Calculated properties

Crystal; Space group; System; Method; Remark; Result
TiV2S7; P-1; -; r2SCAN+rVV10; -; "ρ 3.37 g/cm³; decomposition energy (negative if stable) 28 meV per atom; cohesive energy (E_coh) 4.71 eV per atom; density of states at the Fermi level 0.14 per eV per atom"
SrAl2Sb2O7; R32, no. 155; -; HSE; -; calculated minimum direct band gap 4.71 eV
TaV2In; Pm-3m, no. 221; -; r²SCAN; -; formation energy per atom -0.11 eV per atom
AuGaHfO3; C2/c; -; r²SCAN; -; formation energy per atom -2.41 eV per atom
MgZnNiPtS4; Pm; -; r2SCAN+rVV10; -; average volume per atom 17.4 Å³/atom
Al2VSe4; P-3m1, no. 164; -; HSE; -; calculated electronic band gap 1.66 eV
Sc2B; P-3m1; -; r²SCAN; the magnetic order is undecided; net magnetization 0.20 μ_B/atom
Ta19Ir18Cu3; P4/mmm; -; r²SCAN; -; "shear modulus 111 GPa; elastic modulus (E) 293 GPa"
Ba3NiO5; I4/mcm, no. 140; -; r²SCAN; -; "shear modulus 35 GPa; elastic modulus (E) 92 GPa"
CuCoCr3Te6; P312; -; r²SCAN; -; "shear modulus 26 GPa; elastic modulus (E) 68 GPa"
CuAs2O6; C2/m; -; r2SCAN+U; -; calculated electronic band gap 2.00 eV
CuScCr4S8; F-43m; -; r²SCAN; -; net magnetization 0.86 μ_B/atom
CrIrO6; R-3, no. 148; double counting: following, bands: pbesol, kelvin: 600; PBEsol+DMFT at 600 K; -; magnetic-ion character at the poorer band edge in DMFT, set to 0 if gapless or if a wide band determines the gap 0.00 %
Ag3PdGaO4; P2_1/m, no. 11; -; r²SCAN; -; formation energy per atom -0.79 eV per atom
MgSc2SiO6; Pbcm; no spin; r2SCAN+U; -; average volume per atom 10.9 Å³/atom
Ir2WO7; Pmmm, no. 47; -; r2SCAN+rVV10; -; "largest local moment 0.41 μB; magnetisation μ0M 0.00 T; absolute value of the spin polarization at EF 0.00 %; min(E_non-FM) − EFM -18 meV per magnetic atom"
MgZn2Be2Te5; P21; -; r2SCAN+rVV10; -; average volume per atom 26.6 Å³/atom
Y2NiSnSe6; Pbcn; -; r2SCAN+rVV10; -; "largest local moment 1.36 μB; magnetisation μ0M 0.00 T; min(E_non-FM) − EFM -15 meV per magnetic atom"
Li19Sc4RhGe8; F-43m, no. 216; spin-restricted; r²SCAN; -; "ρ 3.41 g/cm³; cohesive energy (E_coh) 3.05 eV per atom; density of states at the Fermi level 0.201 per eV per atom"
ZnCo2MnO4; Amm2, no. 38; -; r2SCAN+U; -; average volume per atom 12.8 Å³/atom
FeAl3Si2; Pbcn; -; r²SCAN; -; "shear modulus 90 GPa; elastic modulus (E) 217 GPa"
TiGeRuO6; P2_1/c, no. 14; -; r2SCAN+U; -; average volume per atom 10.2 Å³/atom
hexagonal FeScO3; -; (11-20) surface plane; r2SCAN+U; -; VBM depth below vacuum 5.84 eV
Ni3In2O6; C2/m, no. 12; -; r²SCAN; -; "shear modulus 73 GPa; elastic modulus (E) 188 GPa"